Simulation summary

formula & symmetry & system & functional & remark & energy of substitution [eV] \\
\hline
LaSb$_5$O$_{12}$ & R$\bar{3}$m, no. 166 & Pb$_\text{Sb}$ (6-fold site), 1 in every 10 substituted & AM05 & doubtful: it includes the strain energy of another functional's geometry & 4.09 \\
Pd3Au2Cu3 & Pmmm & Ni substituting for Pd (site 2 of 3), 1 in 12 & r2SCAN+rVV10 & - & 0.68 \\
ZrGeSSe$_3$ & Cmc2$_1$, no. 36 & Sc$_\text{Zr}$, 1 in every 6 substituted & r2SCAN+rVV10 & - & 0.48 \\
CaIn$_5$O$_8$ & F$\bar{4}$3m, no. 216 & Pb$_\text{In}$ (4-fold site), 1 in every 20 substituted & PET-MAD-S 1.6 (machine-learned potential) & - & -0.64 \\
KDP-type H$_6$AsNO$_4$ & - & W$_\text{As}$, 1 in every 4 substituted & HSE & doubtful: it includes the strain energy of another functional's geometry & -1.07 \\
ordered Ga$_{2.5}$Al$_{0.5}$N$_2$P & R3, no. 146 & B$_\text{Ga}$ (next to 4 N), 1 in every 10 substituted & DFT-LDA & doubtful: it includes the strain energy of another functional's geometry & 2.52 \\
CaMg$_4$Pd$_2$ & P4$_2$/mnm, no. 136 & Cd$_\text{Mg}$, 1 in every 16 substituted & HSE & - & -0.08 \\
HfSi2 & C2/c & Ga substituting for Hf, 1 in 10 & GGA-PBEsol & - & 3.99 \\
Mg$_3$ZnAl$_3$ & P6$_3$/m, no. 176 & Hg$_\text{Al}$, 1 in every 12 substituted & r²SCAN & - & -0.06 \\
La$_5$Ru$_3$Ga$_2$ & I2$_1$3, no. 199 & In$_\text{Ga}$, 1 in every 8 substituted & HSE & - & 0.34 \\
Ga3Al3PAs5 & Pmm2 & Zn substituting for Ga (next to 3 As and 1 P), 1 in 6 & SCAN & doubtful: it includes the strain energy of another functional's geometry & 0.93 \\
TaNO & C2/m, no. 12 & Na$_\text{Ta}$ (next to 4 N and 2 O), 1 in every 16 substituted & HSE & - & 7.21 \\